Computed values

Crystal & Symmetry & Case & Functional & Remark & Surface energy [J/m2] \\
\hline
TiSiC2 & R3m & (11-20) surface plane, 4.8 Å film & DFT (LDA) & doubtful: it includes the strain energy of another functional's geometry & 2.54 \\
CoCu2 & I4/mmm & (001) surface plane, 5.6 Å film & DFT-PBE & - & 1.49 \\
BeZn2S2Se & Imm2 & (010) surface, 5.6 Å film & DFT-PBEsol & - & 0.60 \\
ordered Hf0.5Zr0.5N & I41/amd & (001) surface plane, 9.1 Å film & DFT-PBE & - & 1.48 \\
1T-nickel ditelluride & P-3m1 & (11-20) surface plane, 9.7 Å film & DFT-r2SCAN & doubtful: it includes the strain energy of another functional's geometry & 0.58 \\
dirhodium trioxide & R-3c & (0001) surface plane, 7.0 Å film & DFT-r2SCAN & doubtful: it includes the strain energy of another functional's geometry & 1.58 \\
BSbO4 & I-4 & (100) surface plane, 9.6 Å film & DFT-PBEsol & - & 1.13 \\
SrLa & P-6m2 & (11-20) surface, 9.6 Å film & DFT-PBEsol & - & 0.60 \\
dinickel germanide & Pnma & (010) surface plane, 7.6 Å film & DFT-r2SCAN & doubtful: it includes the strain energy of another functional's geometry & 1.71 \\
WPtPd & Imm2 & (100) surface plane, 6.9 Å film & DFT-PBEsol & - & 2.85 \\
PdNiSi2 & Pmc21 & (010) surface plane, 5.8 Å film & DFT-PBEsol & - & 2.03 \\
ordered W0.5Mo0.5Si2 & C2/m & (100) surface plane, 15.6 Å film & DFT-PBEsol & - & 2.71 \\